Simulation summary

binary-encounter-Bethe (BEB) theory on G0W0 levels//ωB97X-D3(BJ) gives gaseous SiMe3 (name: trimethylsilyl radical) (remark: not checked against measurements) an electron-impact TICS at 50 eV of 13.2 Å², an electron-impact TICS at 70 eV of 13.6 Å², an electron-impact TICS at 100 eV of 12.9 Å², an electron-impact TICS at 200 eV of 9.85 Å², an electron-impact TICS at 500 eV of 5.60 Å² and an electron-impact TICS at 1000 eV of 3.35 Å². binary-encounter-Bethe (BEB) theory on G0W0 levels//ωB97X-D3(BJ) gives gaseous Mg(iPr-amd) (name: (N,N'-diisopropylacetamidinato)magnesium) (remark: not checked against measurements) an electron-impact TICS at 50 eV of 29.5 Å², an electron-impact TICS at 70 eV of 30.7 Å², an electron-impact TICS at 100 eV of 29.5 Å², an electron-impact TICS at 200 eV of 23.0 Å², an electron-impact TICS at 500 eV of 13.3 Å² and an electron-impact TICS at 1000 eV of 8.01 Å².